Calculated properties

crystal & space group & system & theory & remark & result \\
\hline
MgZrSe$_3$ & P2$_1$/m, monoclinic & at T = 600 K & r2SCAN+rVV10 & - & median group velocity of heat-carrying phonons along the direction of lowest thermal conductivity 1.6 km s⁻¹; τ$_{median}$ of heat carriers along the axis of smallest κ 9.7 ps \\
Sn$_3$Ge & P$\bar{4}$m2, tetragonal & at T = 300 K & r2SCAN meta-GGA & metallic, and in good metals electrons carry most of the heat; the lattice part leaves out scattering by electrons, so may be too high & PBEsol+SOC carrier thermal conductivity LσT at 300 K 32 W m⁻¹ K⁻¹; a-axis phonon thermal conductivity κ$_{ph}$ 19 W m⁻¹ K⁻¹; lattice thermal conductivity κ$_l$ in the b direction 19 W m⁻¹ K⁻¹; κ$_L$,c 17 W m⁻¹ K⁻¹ \\